DFT (r2SCAN) predicts that SmPtSi (I41md) (remark: 4f moments left out) has a magnetic moment of 0.00 μ_B/atom. r2SCAN+rVV10 gives La3Pt4In7 (C2/m) a magnetic moment of 0.00 μ_B/atom. DFT (r2SCAN) gives Ca2Pd2Al (C2/c) a magnetic moment of 0.00 μ_B/atom. r2SCAN+rVV10 gives dicalcium magnesium disilicate (Ca2MgSi2O7) (P-421m) a magnetic moment of 0.00 μ_B/atom. r2SCAN+rVV10 predicts that Ca2PbSi3O9 (P-1) has a magnetic moment of 0.00 μ_B/atom. DFT (r2SCAN) predicts that Ba3SeO6 (R-3) has a magnetic moment of 0.00 μ_B/atom. DFT (r2SCAN) predicts that CdNb2O6 (Pbcn) has a magnetic moment of 0.00 μ_B/atom. DFT (r2SCAN) gives Na2ZnO2 (P21/c) a magnetic moment of 0.00 μ_B/atom. r2SCAN+rVV10 gives potassium trithioantimonate(III) (K3SbS3) (P213) a magnetic moment of 0.00 μ_B/atom. DFT (r2SCAN) predicts that TaRu3Si2 (P4/mmm) has a magnetic moment of 0.00 μ_B/atom. HSEsol predicts that Mg8Sn8Sb15Se (C2) has a magnetic moment of 0.00 μ_B/atom. r2SCAN+rVV10 predicts that LaNiGa (P21/c) has a magnetic moment of 0.00 μ_B/atom. DFT (r2SCAN) predicts that TbRe2SiC (Cmcm) (remark: 4f moments left out) has a magnetic moment of 0.00 μ_B/atom. r2SCAN+rVV10 gives Ca2GaSnN (P21/m) a magnetic moment of 0.00 μ_B/atom. r2SCAN+rVV10 predicts that Ruddlesden-Popper Ba2ZrO4 has a magnetic moment of 0.00 μ_B/atom. DFT (r2SCAN) gives CaMn7O12 (Im-3) a magnetic moment of 1.35 μ_B/atom. DFT (r2SCAN) predicts that ZrTiC (C2/m) has a magnetic moment of 0.00 μ_B/atom. r2SCANh predicts that Ba7YbCu16O16 (I-42m) has a magnetic moment of 0.00 μ_B/atom. r2SCAN+U gives Sr16FeV7O32 (P4/mmm) a magnetic moment of 0.00 μ_B/atom. DFT (r2SCAN) gives molybdenum boron carbide (Mo2BC) (Cmcm) a magnetic moment of 0.00 μ_B/atom. r2SCAN+rVV10 gives BaSrZrSnO6 (F-43m) a magnetic moment of 0.00 μ_B/atom. r2SCAN+rVV10 gives ordered BaHf0.125Ti0.875O3 (I4mm) a magnetic moment of 0.00 μ_B/atom. hybrid DFT (HSE06) gives rock-salt lead monoselenide (Fm-3m) a magnetic moment of 0.00 μ_B/atom. r2SCAN+rVV10 predicts that β-zinc diphosphide (P21/c) has a magnetic moment of 0.00 μ_B/atom.